Computed values

an unsupported 8-cation-layer HfO2 (112) slab cleaved from the tetragonal P42/nmc phase (indices for (a, b, c) = (3.6, 3.6, 5.2) Å, 1 H2O(ads) per 36 Å² on each side) was studied in r2SCAN+rVV10 (remark: not checked against measurements; it may have no barrier to the lower form; only metastable), where its mean bond length of O bound to 3 cations (at the surface) equals 2.08 Å, its mean Bader charge of O bound to 3 cations (at the surface) equals -1.30 e, its mean bond length of OH bound to 1 cation (at the surface) equals 1.95 Å and its mean Bader charge of OH bound to 1 cation (at the surface) equals -0.63 e.
Within r2SCAN+rVV10, a free-standing (001) film of 6 cation layers cut from polar orthorhombic (Pca21) ZrO2 (polar axis c, at -1.5% biaxial strain, bare, faces named by its polarization as cut) (remark: not checked against measurements; the film left that phase as it relaxed, and what it became depends on the search) is found to have a mean bond length of O bound to 3 cations (at the polarization's negative face) of 2.06 Å and a mean Bader charge of O bound to 3 cations (at the polarization's negative face) of -1.29 e.